Relaxed structures from a DFT study of Cu substituting for Al at the Σ7 (321)[-111] symmetric tilt grain boundary in CsCl-type NiAl

They can include metastable forms and reference structures, such as a clean host or a free molecule. Learned potentials proposed many of the starting structures, and made any amorphous part.

A periodic cell (Al101CuNi102), relaxed in r2SCAN with the first 30 atoms held:
204
Lattice="8.267 -6.1864 0 6.6136 6.1864 0 0 0 26.4882" pbc="T T T"
Ni 4.889 -1.065 0.619
Ni 9.85 -1.065 0.619
Al 2.415 -1.02 0.623
Al 7.375 -1.02 0.623
Al 12.336 -1.02 0.623
Ni 6.543 5.121 0.619
Al 7.396 -4.945 1.087
Al 4.09 1.241 1.087
Al 9.05 1.241 1.087
Ni 1.607 1.285 1.193
Ni 6.567 1.285 1.193
Ni 11.527 1.285 1.193
Al 2.444 1.019 24.663
Al 7.404 1.019 24.663
Al 12.364 1.019 24.663
Ni 3.351 -1.249 24.97
Al 5.839 -1.201 24.968
Ni 8.311 -1.249 24.97
Al 10.8 -1.201 24.968
Ni 13.272 -1.249 24.97
Al 7.493 4.985 24.968
Ni 8.145 -5.233 25.117
Ni 4.839 0.953 25.117
Ni 9.799 0.953 25.117
Ni 6.596 -3.211 26.038
Al 9.125 -3.242 26.006
Al 5.818 2.944 26.006
Al 10.779 2.944 26.006
Ni 3.29 2.975 26.038
Ni 8.25 2.975 26.038
Ni 6.429 -2.782 2.072
Ni 11.389 -2.783 2.071
Al 3.993 -2.744 2.141
Al 8.952 -2.745 2.139
Al 5.646 3.443 2.14
Ni 8.083 3.405 2.073
Al 0.764 -0.502 2.8
Ni 3.26 -0.469 2.778
Al 5.724 -0.502 2.799
Ni 8.22 -0.47 2.778
Al 10.684 -0.502 2.799
Ni 13.181 -0.469 2.779
Ni 8.139 -4.512 3.533
Ni 4.832 1.674 3.53
Ni 9.792 1.674 3.532
Al 2.364 1.673 3.56
Al 7.324 1.673 3.561
Al 12.285 1.674 3.562
Al 7.336 -2.287 4.324
Al 12.296 -2.287 4.322
Al 8.99 3.9 4.324
Ni 4.872 -2.293 4.367
Ni 9.831 -2.295 4.364
Ni 6.523 3.894 4.367
Ni 1.564 -0.079 5.08
Al 4.042 -0.079 5.097
Ni 6.525 -0.082 5.077
Al 9.001 -0.079 5.096
Ni 11.483 -0.081 5.077
Al 13.962 -0.077 5.099
Ni 6.515 -4.054 5.871
Al 8.991 -4.069 5.87
Ni 3.206 2.129 5.865
Al 5.683 2.116 5.865
Ni 8.167 2.13 5.866
Al 10.644 2.117 5.866
Ni 3.234 -1.861 6.617
Ni 8.192 -1.864 6.617
Al 5.706 -1.843 6.646
Al 10.663 -1.847 6.639
Ni 4.886 4.321 6.617
Al 7.358 4.343 6.644
Ni 8.126 -5.834 7.411
Ni 4.818 0.35 7.407
Ni 9.778 0.346 7.406
Al 2.353 0.362 7.359
Al 7.312 0.359 7.354
Al 12.274 0.36 7.352
Ni 4.86 -3.579 8.195
Al 7.342 -3.614 8.166
Ni 9.819 -3.576 8.206
Al 4.031 2.566 8.155
Ni 6.511 2.606 8.195
Al 8.993 2.569 8.153
Ni 6.589 -1.411 8.935
Ni 11.551 -1.424 8.912
Ni 8.244 4.771 8.925
Al 4.072 -1.385 8.983
Al 9.028 -1.386 8.98
Al 5.725 4.8 8.979
Al 8.948 -5.444 9.645
Al 5.636 0.743 9.641
Al 10.601 0.736 9.634
Ni 3.102 0.794 9.613
Ni 8.061 0.794 9.603
Ni 13.021 0.784 9.603
Ni 8.218 -3.142 10.443
Ni 4.893 3.037 10.42
Ni 9.86 3.034 10.418
Al 5.727 -3.058 10.486
Al 10.675 -3.038 10.514
Al 7.374 3.132 10.488
Al 2.487 -1.011 11.428
Al 12.395 -1.009 11.419
Al 7.471 -1.017 11.465
Al 7.363 -4.979 11.728
Al 4.051 1.208 11.745
Al 9.026 1.199 11.729
Ni 1.588 1.258 11.742
Ni 6.546 1.256 11.728
Ni 11.503 1.258 11.728
Ni 5.054 -0.951 11.834
Ni 6.704 5.236 11.867
Ni 10.005 -0.964 11.975
Ni 6.591 -2.971 12.791
Ni 11.569 -2.961 12.815
Al 4.07 -2.931 12.762
Ni 8.254 3.214 12.793
Al 5.726 3.25 12.766
Al 9.027 -2.978 12.871
Ni 8.296 -5.17 13.856
Al 7.492 1.033 13.867
Al 12.445 1.014 13.866
Al 2.498 1.083 13.915
Ni 5.016 1.073 13.869
Ni 9.982 1.068 13.872
Al 5.813 -1.231 14.318
Al 7.477 4.949 14.329
Ni 3.341 -1.261 14.438
Al 10.756 -1.266 14.391
Ni 13.265 -1.271 14.448
Ni 8.274 -1.233 14.406
Ni 6.814 -3.405 15.293
Cu 9.278 -3.423 15.33
Ni 3.558 2.806 15.304
Ni 8.461 2.789 15.314
Al 5.944 2.752 15.383
Al 10.902 2.758 15.374
Ni 1.691 0.445 16.046
Al 4.19 0.508 16.041
Ni 6.657 0.468 16.023
Al 9.152 0.506 16.043
Ni 11.617 0.48 16.027
Al 14.126 0.524 16.042
Al 2.599 -1.666 16.8
Ni 5.101 -1.668 16.77
Al 7.587 -1.689 16.761
Ni 10.052 -1.654 16.809
Al 12.519 -1.656 16.806
Ni 6.743 4.516 16.782
Al 2.551 2.301 17.499
Al 5.888 -3.889 17.551
Ni 8.349 -3.895 17.606
Ni 5.039 2.302 17.601
Al 7.538 2.291 17.562
Ni 10.006 2.303 17.599
Al 0.904 0.083 18.343
Ni 3.375 0.102 18.312
Al 5.866 0.087 18.332
Ni 8.338 0.081 18.31
Al 10.825 0.087 18.338
Ni 13.305 0.098 18.316
Al 4.222 -2.102 19.099
Ni 6.701 -2.119 19.081
Al 9.18 -2.108 19.104
Ni 11.65 -2.129 19.091
Al 5.872 4.08 19.105
Ni 8.351 4.061 19.102
Ni 9.983 -4.309 19.832
Ni 6.668 1.873 19.848
Ni 11.632 1.877 19.844
Al 7.51 -4.326 19.87
Al 4.197 1.858 19.872
Al 9.159 1.853 19.876
Al 7.545 -0.352 20.588
Al 12.504 -0.352 20.587
Al 2.585 -0.35 20.589
Ni 5.075 -0.335 20.64
Ni 10.038 -0.338 20.647
Ni 6.73 5.849 20.645
Al 5.87 -2.554 21.383
Ni 8.35 -2.595 21.431
Al 10.828 -2.556 21.388
Ni 5.04 3.591 21.431
Al 7.521 3.63 21.391
Ni 10.004 3.592 21.43
Ni 6.616 -4.755 22.146
Al 9.137 -4.788 22.203
Ni 3.308 1.431 22.151
Al 5.828 1.398 22.208
Ni 8.268 1.429 22.153
Al 10.79 1.398 22.209
Ni 1.837 -0.777 22.843
Ni 6.797 -0.78 22.843
Ni 11.758 -0.778 22.843
Al 4.259 -0.726 22.876
Al 9.219 -0.726 22.878
Al 5.912 5.462 22.878
Al 7.482 -3.128 23.727
Ni 4.999 -3.028 23.654
Ni 9.957 -3.03 23.655
Al 4.175 3.059 23.727
Al 9.136 3.06 23.727
Ni 6.651 3.157 23.657

A periodic cell (Al101CuNi102), relaxed in r2SCAN with the first 30 atoms held:
204
Lattice="8.267 -6.1864 0 6.6136 6.1864 0 0 0 26.4882" pbc="T T T"
Ni 4.889 -1.065 0.619
Ni 9.85 -1.065 0.619
Al 2.415 -1.02 0.623
Al 7.375 -1.02 0.623
Al 12.336 -1.02 0.623
Ni 6.543 5.121 0.619
Al 7.396 -4.945 1.087
Al 4.09 1.241 1.087
Al 9.05 1.241 1.087
Ni 1.607 1.285 1.193
Ni 6.567 1.285 1.193
Ni 11.527 1.285 1.193
Al 2.444 1.019 24.663
Al 7.404 1.019 24.663
Al 12.364 1.019 24.663
Ni 3.351 -1.249 24.97
Al 5.839 -1.201 24.968
Ni 8.311 -1.249 24.97
Al 10.8 -1.201 24.968
Ni 13.272 -1.249 24.97
Al 7.493 4.985 24.968
Ni 8.145 -5.233 25.117
Ni 4.839 0.953 25.117
Ni 9.799 0.953 25.117
Ni 6.596 -3.211 26.038
Al 9.125 -3.242 26.006
Al 5.818 2.944 26.006
Al 10.779 2.944 26.006
Ni 3.29 2.975 26.038
Ni 8.25 2.975 26.038
Ni 6.43 -2.782 2.074
Ni 11.39 -2.784 2.072
Al 3.993 -2.745 2.141
Al 8.953 -2.747 2.14
Al 5.647 3.439 2.14
Ni 8.083 3.403 2.073
Al 0.764 -0.505 2.8
Ni 3.26 -0.472 2.781
Al 5.724 -0.504 2.802
Ni 8.221 -0.474 2.778
Al 10.684 -0.505 2.799
Ni 13.18 -0.473 2.779
Ni 8.138 -4.515 3.533
Ni 4.832 1.671 3.534
Ni 9.792 1.669 3.528
Al 2.364 1.669 3.562
Al 7.324 1.668 3.563
Al 12.284 1.67 3.561
Al 7.339 -2.291 4.329
Al 12.299 -2.292 4.325
Al 8.991 3.893 4.327
Ni 4.874 -2.296 4.369
Ni 9.836 -2.298 4.363
Ni 6.53 3.885 4.364
Ni 1.564 -0.09 5.082
Al 4.041 -0.083 5.101
Ni 6.523 -0.086 5.085
Al 8.999 -0.085 5.095
Ni 11.483 -0.091 5.076
Al 13.96 -0.086 5.094
Ni 6.513 -4.061 5.868
Al 8.988 -4.074 5.866
Ni 3.206 2.13 5.868
Al 5.682 2.113 5.87
Ni 8.163 2.122 5.872
Al 10.64 2.11 5.859
Ni 3.233 -1.872 6.623
Ni 8.193 -1.864 6.626
Ni 4.882 4.317 6.62
Al 7.355 4.329 6.649
Al 10.664 -1.85 6.651
Al 5.706 -1.847 6.651
Ni 8.113 -5.85 7.397
Ni 4.82 0.35 7.413
Ni 9.767 0.344 7.397
Al 12.265 0.347 7.353
Al 2.351 0.351 7.355
Al 7.305 0.352 7.368
Ni 4.853 -3.593 8.176
Al 7.339 -3.621 8.158
Ni 9.818 -3.589 8.19
Al 4.031 2.566 8.165
Ni 6.503 2.587 8.211
Al 8.988 2.56 8.168
Ni 8.239 4.758 8.93
Al 4.077 -1.396 8.984
Ni 6.575 -1.412 8.956
Al 9.043 -1.395 8.99
Ni 11.537 -1.419 8.965
Al 5.727 4.785 8.986
Al 8.939 -5.454 9.619
Ni 3.083 0.76 9.586
Ni 8.048 0.763 9.621
Al 10.592 0.758 9.618
Ni 13.017 0.766 9.599
Al 5.586 0.75 9.684
Ni 8.238 -3.147 10.425
Ni 4.941 3.052 10.433
Ni 9.885 3.058 10.444
Al 10.74 -3.153 10.476
Al 5.75 -3.124 10.455
Al 7.401 3.103 10.496
Al 2.524 -0.968 11.446
Al 7.462 -1.026 11.429
Al 12.436 -1.022 11.449
Ni 10.009 -0.996 11.534
Ni 5.059 -1.028 11.556
Al 7.375 -4.992 11.722
Ni 1.542 1.239 11.721
Cu 4.034 1.158 11.743
Ni 6.553 1.216 11.748
Al 9.028 1.2 11.735
Ni 11.498 1.226 11.73
Ni 6.708 5.195 11.796
Al 9.067 -2.903 12.743
Ni 6.628 -2.963 12.776
Al 4.116 -2.911 12.753
Ni 11.562 -2.936 12.781
Al 5.725 3.216 12.757
Ni 8.298 3.231 12.797
Al 2.582 1.029 13.805
Ni 8.337 -5.098 13.857
Al 7.505 1.049 13.882
Al 12.461 1.049 13.867
Ni 5.05 1.097 13.878
Ni 9.984 1.106 13.871
Al 5.813 -1.205 14.27
Al 10.768 -1.206 14.275
Al 7.469 4.969 14.298
Ni 13.251 -1.273 14.413
Ni 3.342 -1.273 14.459
Ni 8.295 -1.267 14.453
Ni 6.79 -3.375 15.302
Ni 3.479 2.8 15.293
Ni 8.437 2.809 15.323
Al 9.234 -3.423 15.355
Al 5.919 2.77 15.379
Al 10.881 2.773 15.377
Ni 1.699 0.493 15.987
Al 4.186 0.525 16.029
Ni 6.647 0.487 16.023
Al 9.144 0.521 16.039
Ni 11.605 0.488 16.009
Al 14.107 0.521 16.024
Al 7.544 -1.655 16.801
Ni 10.04 -1.658 16.753
Al 12.504 -1.654 16.785
Al 2.584 -1.648 16.804
Ni 5.081 -1.649 16.761
Ni 6.732 4.536 16.761
Al 2.57 2.307 17.547
Al 5.878 -3.88 17.552
Ni 8.346 -3.874 17.59
Ni 5.034 2.312 17.602
Al 7.528 2.307 17.562
Ni 9.996 2.313 17.602
Al 0.906 0.1 18.322
Ni 3.381 0.105 18.309
Al 5.862 0.098 18.336
Ni 8.341 0.1 18.314
Al 10.825 0.095 18.328
Ni 13.305 0.098 18.301
Al 4.221 -2.095 19.098
Ni 6.696 -2.11 19.099
Al 9.181 -2.098 19.095
Ni 11.657 -2.113 19.093
Al 5.874 4.09 19.097
Ni 8.351 4.078 19.102
Ni 9.977 -4.304 19.841
Ni 11.63 1.883 19.843
Al 7.506 -4.323 19.869
Al 4.199 1.865 19.876
Ni 6.669 1.884 19.852
Al 9.159 1.864 19.877
Al 2.587 -0.341 20.588
Ni 5.08 -0.332 20.645
Al 7.547 -0.343 20.589
Ni 10.041 -0.333 20.639
Al 12.508 -0.343 20.583
Ni 6.735 5.855 20.638
Al 5.868 -2.552 21.388
Ni 8.351 -2.589 21.43
Al 10.829 -2.551 21.386
Ni 5.044 3.599 21.433
Al 7.522 3.637 21.39
Ni 10.004 3.6 21.433
Ni 6.615 -4.753 22.148
Al 9.136 -4.784 22.204
Ni 3.309 1.434 22.151
Al 5.829 1.402 22.209
Ni 8.268 1.435 22.151
Al 10.789 1.402 22.205
Ni 1.838 -0.774 22.843
Ni 6.798 -0.777 22.843
Ni 11.758 -0.776 22.84
Al 4.259 -0.72 22.878
Al 9.22 -0.721 22.876
Al 5.913 5.468 22.877
Al 7.481 -3.127 23.727
Ni 4.997 -3.026 23.654
Ni 9.957 -3.026 23.654
Al 4.174 3.061 23.728
Al 9.135 3.06 23.727
Ni 6.65 3.161 23.656

A periodic cell (Al101CuNi102), relaxed in r2SCAN with the first 30 atoms held:
204
Lattice="8.267 -6.1864 0 6.6136 6.1864 0 0 0 26.4882" pbc="T T T"
Ni 4.889 -1.065 0.619
Ni 9.85 -1.065 0.619
Al 2.415 -1.02 0.623
Al 7.375 -1.02 0.623
Al 12.336 -1.02 0.623
Ni 6.543 5.121 0.619
Al 7.396 -4.945 1.087
Al 4.09 1.241 1.087
Al 9.05 1.241 1.087
Ni 1.607 1.285 1.193
Ni 6.567 1.285 1.193
Ni 11.527 1.285 1.193
Al 2.444 1.019 24.663
Al 7.404 1.019 24.663
Al 12.364 1.019 24.663
Ni 3.351 -1.249 24.97
Al 5.839 -1.201 24.968
Ni 8.311 -1.249 24.97
Al 10.8 -1.201 24.968
Ni 13.272 -1.249 24.97
Al 7.493 4.985 24.968
Ni 8.145 -5.233 25.117
Ni 4.839 0.953 25.117
Ni 9.799 0.953 25.117
Ni 6.596 -3.211 26.038
Al 9.125 -3.242 26.006
Al 5.818 2.944 26.006
Al 10.779 2.944 26.006
Ni 3.29 2.975 26.038
Ni 8.25 2.975 26.038
Ni 6.435 -2.785 2.072
Ni 11.395 -2.784 2.075
Al 3.998 -2.748 2.138
Al 8.96 -2.747 2.142
Al 5.652 3.439 2.142
Ni 8.087 3.402 2.072
Al 0.77 -0.508 2.8
Ni 3.265 -0.476 2.78
Al 5.73 -0.506 2.798
Ni 8.225 -0.474 2.778
Al 10.69 -0.508 2.802
Ni 13.186 -0.477 2.779
Ni 8.148 -4.521 3.53
Ni 4.84 1.668 3.532
Ni 9.803 1.668 3.529
Al 2.374 1.666 3.563
Al 7.334 1.667 3.56
Al 12.293 1.665 3.559
Al 7.349 -2.296 4.323
Al 12.309 -2.297 4.329
Al 9.003 3.89 4.324
Ni 4.888 -2.305 4.357
Ni 9.844 -2.302 4.372
Ni 6.542 3.881 4.367
Ni 1.58 -0.096 5.081
Al 4.055 -0.09 5.096
Ni 6.537 -0.092 5.074
Al 9.014 -0.088 5.092
Ni 11.5 -0.092 5.083
Al 13.975 -0.092 5.093
Ni 6.528 -4.071 5.864
Al 9.006 -4.084 5.859
Ni 3.224 2.118 5.874
Al 5.698 2.105 5.864
Ni 8.181 2.123 5.868
Al 10.659 2.109 5.864
Ni 3.244 -1.872 6.614
Al 5.72 -1.862 6.634
Ni 8.215 -1.88 6.618
Ni 4.906 4.315 6.624
Al 10.688 -1.855 6.651
Al 7.378 4.329 6.657
Ni 8.143 -5.85 7.391
Al 2.373 0.337 7.364
Ni 4.84 0.331 7.403
Al 7.335 0.342 7.351
Ni 9.797 0.343 7.39
Al 12.295 0.344 7.365
Ni 4.881 -3.593 8.194
Al 7.357 -3.644 8.163
Ni 9.837 -3.605 8.177
Al 4.057 2.554 8.159
Ni 6.532 2.577 8.185
Al 9.01 2.559 8.158
Ni 6.613 -1.444 8.9
Al 4.096 -1.407 8.977
Al 9.066 -1.405 8.974
Ni 11.569 -1.431 8.96
Al 5.761 4.779 8.982
Ni 8.262 4.755 8.982
Al 8.97 -5.439 9.619
Al 5.669 0.71 9.642
Al 10.624 0.742 9.614
Ni 13.054 0.734 9.635
Ni 3.14 0.763 9.617
Ni 8.092 0.753 9.609
Ni 8.244 -3.138 10.432
Ni 4.943 3.015 10.397
Ni 9.889 3.018 10.421
Al 5.751 -3.08 10.492
Al 10.728 -3.131 10.459
Al 7.403 3.059 10.49
Al 7.439 -1.011 11.394
Al 12.474 -1.07 11.507
Al 2.544 -1.021 11.465
Ni 10.026 -1.003 11.515
Ni 6.715 5.209 11.465
Al 7.391 -4.983 11.742
Ni 1.586 1.228 11.735
Al 4.099 1.233 11.745
Ni 6.562 1.241 11.743
Al 9.044 1.18 11.738
Ni 11.519 1.206 11.726
Ni 5.065 -0.951 11.885
Al 9.089 -2.894 12.745
Al 4.115 -2.961 12.755
Ni 6.657 -2.953 12.802
Ni 11.568 -2.963 12.796
Ni 8.311 3.214 12.789
Cu 5.774 3.318 12.787
Ni 8.317 -5.057 13.88
Ni 5.012 1.042 13.869
Al 7.484 1.041 13.868
Al 2.53 1.052 13.868
Ni 9.974 1.093 13.88
Al 12.445 1.07 13.88
Al 7.415 4.983 14.21
Al 5.806 -1.227 14.333
Al 10.76 -1.203 14.288
Ni 3.308 -1.27 14.385
Ni 8.293 -1.262 14.474
Ni 13.214 -1.208 14.477
Ni 6.764 -3.364 15.335
Ni 3.456 2.815 15.307
Al 5.889 2.801 15.259
Ni 8.411 2.828 15.289
Al 9.208 -3.401 15.38
Al 10.851 2.78 15.385
Ni 1.658 0.49 15.999
Al 4.16 0.523 16.027
Ni 6.623 0.514 16.02
Al 9.121 0.536 16.042
Ni 11.582 0.501 16.024
Al 14.083 0.533 16.04
Ni 6.709 4.53 16.729
Al 2.561 -1.642 16.779
Ni 5.055 -1.647 16.777
Al 7.523 -1.636 16.813
Ni 10.022 -1.643 16.771
Al 12.485 -1.644 16.796
Al 7.504 2.323 17.533
Al 5.853 -3.872 17.568
Ni 8.321 -3.865 17.605
Al 2.553 2.31 17.55
Ni 5.029 2.323 17.559
Ni 9.972 2.322 17.605
Al 0.882 0.098 18.32
Ni 3.359 0.102 18.301
Al 5.841 0.109 18.333
Ni 8.316 0.121 18.313
Al 10.803 0.108 18.338
Ni 13.28 0.109 18.315
Al 4.2 -2.09 19.103
Ni 6.677 -2.101 19.107
Al 9.163 -2.086 19.101
Ni 11.638 -2.103 19.09
Al 5.856 4.095 19.084
Ni 8.328 4.08 19.086
Ni 9.962 -4.299 19.837
Ni 6.657 1.895 19.836
Al 7.491 -4.316 19.879
Al 4.187 1.871 19.857
Al 9.143 1.874 19.878
Ni 11.613 1.891 19.859
Al 2.572 -0.338 20.582
Ni 5.065 -0.325 20.643
Al 7.532 -0.333 20.59
Ni 10.024 -0.323 20.646
Al 12.493 -0.339 20.588
Ni 6.718 5.857 20.634
Ni 8.341 -2.582 21.433
Al 5.858 -2.543 21.395
Al 10.819 -2.547 21.384
Ni 5.034 3.6 21.423
Al 7.512 3.642 21.384
Ni 9.995 3.603 21.438
Ni 3.302 1.439 22.139
Al 9.129 -4.782 22.202
Ni 6.606 -4.75 22.152
Al 5.822 1.408 22.201
Ni 8.262 1.44 22.153
Al 10.781 1.405 22.213
Ni 1.833 -0.772 22.841
Ni 6.792 -0.767 22.845
Ni 11.753 -0.775 22.843
Al 4.254 -0.713 22.879
Al 9.214 -0.718 22.88
Al 5.908 5.467 22.875
Al 7.479 -3.125 23.728
Ni 4.994 -3.026 23.658
Ni 9.955 -3.026 23.653
Al 4.171 3.061 23.724
Al 9.131 3.064 23.729
Ni 6.647 3.16 23.653

A periodic cell (Al101CuNi102), relaxed in r2SCAN with the first 30 atoms held:
204
Lattice="8.267 -6.1864 0 6.6136 6.1864 0 0 0 26.4882" pbc="T T T"
Ni 4.889 -1.065 0.619
Ni 9.85 -1.065 0.619
Al 2.415 -1.02 0.623
Al 7.375 -1.02 0.623
Al 12.336 -1.02 0.623
Ni 6.543 5.121 0.619
Al 7.396 -4.945 1.087
Al 4.09 1.241 1.087
Al 9.05 1.241 1.087
Ni 1.607 1.285 1.193
Ni 6.567 1.285 1.193
Ni 11.527 1.285 1.193
Al 2.444 1.019 24.663
Al 7.404 1.019 24.663
Al 12.364 1.019 24.663
Ni 3.351 -1.249 24.97
Al 5.839 -1.201 24.968
Ni 8.311 -1.249 24.97
Al 10.8 -1.201 24.968
Ni 13.272 -1.249 24.97
Al 7.493 4.985 24.968
Ni 8.145 -5.233 25.117
Ni 4.839 0.953 25.117
Ni 9.799 0.953 25.117
Ni 6.596 -3.211 26.038
Al 9.125 -3.242 26.006
Al 5.818 2.944 26.006
Al 10.779 2.944 26.006
Ni 3.29 2.975 26.038
Ni 8.25 2.975 26.038
Ni 6.432 -2.783 2.072
Ni 11.392 -2.782 2.072
Al 3.995 -2.745 2.139
Al 8.956 -2.745 2.139
Al 5.649 3.442 2.139
Ni 8.085 3.404 2.071
Al 0.767 -0.503 2.799
Ni 3.263 -0.47 2.777
Al 5.727 -0.503 2.798
Ni 8.223 -0.47 2.777
Al 10.687 -0.503 2.799
Ni 13.183 -0.47 2.778
Ni 8.143 -4.514 3.531
Ni 4.837 1.673 3.53
Ni 9.797 1.673 3.53
Al 2.369 1.672 3.559
Al 7.329 1.672 3.558
Al 12.289 1.672 3.559
Al 7.343 -2.288 4.321
Al 12.303 -2.289 4.322
Al 8.996 3.899 4.32
Ni 4.877 -2.295 4.363
Ni 9.837 -2.295 4.365
Ni 6.531 3.892 4.364
Ni 1.572 -0.082 5.077
Al 4.05 -0.08 5.094
Ni 6.532 -0.082 5.074
Al 9.01 -0.081 5.093
Ni 11.493 -0.082 5.076
Al 13.971 -0.081 5.096
Ni 6.523 -4.059 5.863
Al 9 -4.073 5.864
Ni 3.216 2.127 5.864
Al 5.693 2.115 5.863
Ni 8.176 2.128 5.861
Al 10.654 2.114 5.863
Ni 3.243 -1.866 6.611
Ni 8.205 -1.866 6.613
Al 5.716 -1.848 6.636
Al 10.677 -1.848 6.64
Ni 4.898 4.32 6.614
Al 7.369 4.34 6.641
Al 7.327 0.358 7.35
Ni 8.141 -5.84 7.408
Ni 4.835 0.346 7.404
Ni 9.793 0.345 7.4
Al 2.367 0.357 7.354
Al 12.287 0.356 7.353
Al 9.004 2.565 8.148
Ni 4.873 -3.583 8.193
Al 7.353 -3.621 8.151
Ni 9.832 -3.585 8.194
Al 4.045 2.564 8.152
Ni 6.524 2.603 8.192
Ni 6.606 -1.42 8.911
Ni 11.566 -1.422 8.921
Ni 8.261 4.766 8.923
Al 4.085 -1.39 8.969
Al 9.048 -1.389 8.976
Al 5.741 4.798 8.976
Al 8.966 -5.45 9.645
Al 5.655 0.733 9.639
Al 10.615 0.735 9.632
Ni 3.119 0.786 9.609
Ni 8.076 0.788 9.603
Ni 13.04 0.789 9.603
Ni 8.221 -3.148 10.415
Ni 4.915 3.031 10.415
Ni 9.872 3.029 10.407
Al 10.698 -3.064 10.487
Al 5.737 -3.046 10.492
Al 7.391 3.132 10.49
Al 2.517 -1.017 11.436
Al 7.462 -1.011 11.42
Al 12.431 -1.015 11.421
Al 7.38 -4.973 11.729
Al 4.075 1.206 11.739
Al 9.031 1.207 11.728
Ni 1.606 1.25 11.75
Ni 6.561 1.259 11.734
Ni 11.522 1.252 11.724
Ni 10.031 -0.952 11.848
Ni 5.075 -0.944 11.923
Ni 6.726 5.24 11.868
Al 4.094 -2.953 12.754
Ni 6.619 -2.962 12.808
Ni 11.572 -2.969 12.793
Al 9.05 -2.932 12.76
Ni 8.272 3.22 12.804
Al 5.74 3.251 12.769
Ni 8.329 -5.103 13.868
Al 2.565 1.022 13.914
Al 7.493 1.032 13.876
Al 12.454 1.026 13.867
Ni 5.032 1.089 13.87
Ni 9.979 1.066 13.867
Al 10.774 -1.237 14.329
Al 7.461 4.957 14.329
Ni 3.325 -1.31 14.374
Ni 8.292 -1.278 14.44
Ni 13.253 -1.282 14.444
Al 5.796 -1.214 14.366
Ni 6.783 -3.395 15.318
Ni 3.477 2.821 15.312
Ni 8.44 2.799 15.326
Al 9.221 -3.426 15.379
Al 5.899 2.735 15.396
Al 10.873 2.754 15.379
Ni 1.633 0.488 16.023
Cu 4.146 0.49 16.045
Ni 6.658 0.481 16.032
Al 9.138 0.509 16.044
Ni 11.603 0.479 16.02
Al 14.095 0.508 16.041
Ni 5.102 -1.692 16.782
Al 7.551 -1.665 16.802
Ni 10.045 -1.673 16.776
Al 12.507 -1.658 16.806
Al 2.62 -1.61 16.771
Ni 6.739 4.516 16.767
Al 2.59 2.263 17.533
Al 5.874 -3.89 17.563
Ni 8.348 -3.888 17.604
Ni 5.042 2.314 17.616
Al 7.533 2.302 17.563
Ni 9.992 2.318 17.602
Al 0.898 0.085 18.338
Al 5.835 0.094 18.311
Ni 8.325 0.094 18.315
Al 10.814 0.092 18.335
Ni 13.292 0.095 18.321
Ni 3.373 0.091 18.363
Al 4.216 -2.104 19.106
Ni 6.69 -2.115 19.096
Al 9.176 -2.106 19.099
Ni 11.647 -2.127 19.091
Al 5.868 4.081 19.101
Ni 8.349 4.071 19.087
Ni 9.975 -4.309 19.842
Ni 6.663 1.874 19.846
Al 7.501 -4.328 19.879
Al 4.194 1.861 19.887
Al 9.153 1.858 19.877
Ni 11.623 1.875 19.852
Al 2.58 -0.35 20.596
Al 12.499 -0.352 20.59
Ni 5.074 -0.335 20.64
Al 7.539 -0.348 20.588
Ni 10.032 -0.338 20.642
Ni 6.724 5.848 20.644
Al 5.865 -2.555 21.39
Ni 8.348 -2.594 21.43
Al 10.826 -2.556 21.389
Ni 5.042 3.595 21.435
Al 7.519 3.631 21.385
Ni 9.999 3.589 21.437
Ni 6.611 -4.756 22.154
Al 9.132 -4.788 22.208
Ni 3.303 1.43 22.161
Al 5.825 1.399 22.211
Ni 8.263 1.431 22.152
Al 10.785 1.396 22.211
Ni 1.835 -0.78 22.843
Ni 6.794 -0.777 22.841
Ni 11.756 -0.779 22.845
Al 4.257 -0.726 22.877
Al 9.216 -0.726 22.877
Al 5.911 5.463 22.879
Al 7.48 -3.126 23.727
Ni 4.996 -3.03 23.657
Ni 9.956 -3.029 23.657
Al 4.174 3.06 23.729
Al 9.133 3.058 23.729
Ni 6.651 3.159 23.656
